DFT results

Q: What does r²SCAN give for TiFe3 (Fm-3m)?
A: The minimum Fe–Fe interatomic distance is 2.53 Å and the first-neighbor distance r(Ti–Fe) is 2.53 Å.

Task: estimate the r²SCAN result for Mo4Ga20Te (I4/m).
Answer: first-neighbor distance r(Mo–Ga) 2.56 Å, minimum Ga–Ga interatomic distance 2.65 Å and first-neighbor distance r(Ga–Te) 2.91 Å

Q: What does r²SCAN give for FrBrF4 (Immm)?
A: The first-neighbor distance r(Br–F) is 1.91 Å and the first-neighbor distance r(Fr–F) is 3.07 Å.

Q: What does r²SCAN give for CaNi3Si2 (C2/m)?
A: The first-neighbor distance r(Ni–Si) is 2.23 Å and the first-neighbor distance r(Ca–Si) is 3.04 Å.

Q: What does r²SCAN give for Fe5Co6Ir (Cmmm)?
A: The first-neighbor distance r(Fe–Co) is 2.44 Å and the first-neighbor distance r(Co–Ir) is 2.52 Å.

Q: What does r²SCAN give for SrPdIn3 (Pnma)?
A: The first-neighbor distance r(Pd–In) is 2.69 Å and the first-neighbor distance r(Sr–In) is 3.38 Å.

Task: estimate the r²SCAN result for Hf5Ru4Pd (P4/mmm).
Answer: first-neighbor distance r(Hf–Ru) 2.79 Å and first-neighbor distance r(Hf–Pd) 2.89 Å

Q: What does r2SCAN+rVV10 give for K2MgI2Br2 (C2/m)?
A: The first-neighbor distance r(Mg–Br) is 2.56 Å, the first-neighbor distance r(Mg–I) is 3.02 Å and the first-neighbor distance r(K–Br) is 3.17 Å.

Task: estimate the r²SCAN result for CuBe (Pm-3m).
Answer: first-neighbor distance r(Cu–Be) 2.31 Å

Q: What does r²SCAN give for La2EuSi2 (P4/mbm)?
A: The minimum Si–Si interatomic distance is 2.41 Å, the first-neighbor distance r(Eu–Si) is 3.21 Å and the first-neighbor distance r(La–Si) is 3.24 Å.

Task: estimate the r2SCAN+rVV10 result for AcPS (Pnma).
Answer: minimum P–P interatomic distance 2.24 Å and first-neighbor distance r(Ac–S) 2.98 Å

Q: What does r²SCAN give for Ca2Zn2Ga (C2/m)?
A: The minimum Zn–Zn interatomic distance is 2.52 Å, the first-neighbor distance r(Zn–Ga) is 2.57 Å and the first-neighbor distance r(Ca–Zn) is 3.07 Å.

Task: estimate the r2SCAN+rVV10 result for Ba8AuSb5 (I-4).
Answer: first-neighbor distance r(Ba–Sb) 3.43 Å and first-neighbor distance r(Ba–Au) 3.55 Å

Q: What does r2SCAN+U give for LiCaUBr6 (P-31c)?
A: The first-neighbor distance r(Li–Br) is 2.78 Å, the first-neighbor distance r(Ca–Br) is 2.92 Å and the first-neighbor distance r(U–Br) is 2.92 Å.

Task: estimate the r2SCAN+rVV10 result for FrLiCdPo2 (I-4m2).
Answer: first-neighbor distance r(Cd–Po) 2.94 Å, first-neighbor distance r(Li–Po) 2.94 Å and first-neighbor distance r(Fr–Po) 4.06 Å

Task: estimate the r2SCAN+rVV10 result for Rb2TlSb (P2_1/m).
Answer: first-neighbor distance r(Tl–Sb) 3.00 Å and first-neighbor distance r(Rb–Sb) 3.70 Å

Task: estimate the r2SCAN+U+rVV10 result for CdI2-type TiCl2.
Answer: first-neighbor distance r(Ti–Cl) 2.56 Å

Q: What does r²SCAN give for GdYAg2Se4 (Cmm2)?
A: The first-neighbor distance r(Ag–Se) is 2.72 Å, the first-neighbor distance r(Y–Se) is 2.86 Å and the first-neighbor distance r(Gd–Se) is 2.88 Å.

Task: estimate the r²SCAN result for BaSrSn (Pnma).
Answer: first-neighbor distance r(Ba–Sn) 3.44 Å and first-neighbor distance r(Sr–Sn) 3.48 Å

Q: What does r2SCAN+rVV10 give for Bi2CuPaS6 (R3)?
A: The first-neighbor distance r(Cu–S) is 2.23 Å, the first-neighbor distance r(Pa–S) is 2.61 Å and the first-neighbor distance r(Bi–S) is 2.76 Å.

Task: estimate the r2SCAN+U result for Cs2CoF6 (Fm-3m).
Answer: first-neighbor distance r(Co–F) 1.79 Å and first-neighbor distance r(Cs–F) 3.18 Å

Q: What does r2SCAN+U give for SrHfVO5 (C2/c)?
A: The first-neighbor distance r(V–O) is 1.79 Å, the first-neighbor distance r(Hf–O) is 2.01 Å and the first-neighbor distance r(Sr–O) is 2.41 Å.

Task: estimate the r²SCAN result for Sc3Pt12Al (P4/mmm).
Answer: first-neighbor distance r(Pt–Al) 2.74 Å, minimum Pt–Pt interatomic distance 2.74 Å and first-neighbor distance r(Sc–Pt) 2.80 Å

Task: estimate the r²SCAN result for ZrPd3Au3 (P63/m).
Answer: first-neighbor distance r(Pd–Au) 2.78 Å and first-neighbor distance r(Zr–Pd) 2.82 Å